Simulation summary

Calculations on interstitial H near the interface of amorphous Al2O3 on amorphous InGaZnO4 (1.7 Å into the amorphous InGaZnO4 from interface 1, bonded to 1 O at charge +1, bonded to 1 Ga + 1 In at charge -1) with HISS (remark: one site in one model; shallow levels aren't counted) yield a charge state stable throughout the band gap of amorphous InGaZnO<sub>4</sub> of 1 e. Calculations on an O vacancy with added Cl near the interface of amorphous SiO2 on amorphous InGaZnO4 (6.4 Å into the amorphous InGaZnO4 from interface 1) with HISS (remark: one site in one model; shallow levels aren't counted) yield a charge state stable throughout the band gap of amorphous InGaZnO<sub>4</sub> of 1 e. Calculations on Sn on Ga's site near the interface of amorphous HfO2 on amorphous InGaZnO4 (2.9 Å into the amorphous InGaZnO4 from interface 1) with HISS (remark: one site in one model; shallow levels aren't counted) yield a charge state stable throughout the band gap of amorphous InGaZnO<sub>4</sub> of 1 e.